Simulation summary

a single Co adatom on Al(111) with Mg in a quarter of its top layer by r2SCAN+rVV10 (remark: this method missed its lab check on metal adatoms; functionals disagree on its spin; the added element's arrangement is assumed; one such structure, met by chance) => adsorption energy from the free atom, once it has entered or rearranged the surface -4.823 eV